{"formula": "OH-functionalized amorphous SiO₂ (4.1 groups/nm²)", "case": "reaction (O)2Zr(NMe2)2* + H2O → (O)2Zr(NMe2)(OH)* + HNMe2 (co-reactant's ligand exchange; following O-H* + Zr(NMe2)4 → O-Zr(NMe2)3* + HNMe2 and then O-H* + O-Zr(NMe2)3* → (O)2Zr(NMe2)2* + HNMe2; the grafted Zr is bonded to two O and one OH of the surface), simulation cell of area 1.45 nm²", "xc": "RPBE//r²SCAN+rVV10", "remark": "not checked against measurements; includes a rearrangement of the surface; one patch of a glass that a learned potential made", "reactant adsorption energy (negative if bound) [eV]": -0.45}